Simulation summary

r2SCAN+U gives Sr3Mn2FeO9 (space group P-3m1) (remark: may be too low, without LO-TO splitting) a highest phonon frequency ω_max of 713 cm-1.